First-principles data

With r²SCAN+rVV10, we obtain for orthorhombic Hf(CN2)2 (Fddd) a net moment of 0.00 μB per atom.
Calculations on rhombohedral NbW3 intermetallic (R-3m) with r²SCAN yield a density of 16.37 g/cm³, an energy above competing phases of 8 meV/atom, a cohesive energy of 7.64 eV/atom and a states at Fermi level of 0.41 per eV per atom.
Calculations on hexagonal scandium tantalum boride ScTaB4 (P6/mmm) with r²SCAN, from the Fermi surface yield a mean plasma frequency of 4.57 eV.
Calculations on monoclinic ZnSi2PN5 (Cm) with r²SCAN yield a bulk modulus of 178 GPa.